Mg3Y2N4 (space group No. 156) / r2SCAN / volume per atom 14 Å^3/atom
SnCu4KSe4 (space group No. 123) / r2SCAN / volume per atom 20 Å^3/atom
LiNb3O6 (space group C2/m) / r2SCAN / ρ_calc 5.43 g/cc / atomisation energy per atom 6.49 eV/atom / total density of states (TDOS) at E_F 0.08 per eV per atom
CaIr2P2 (space group P3121) / PBE / ρ_calc 8.90 g/cc / signed distance to the hull of all other phases (positive above) -19 meV atom⁻¹ / atomisation energy per atom 5.61 eV/atom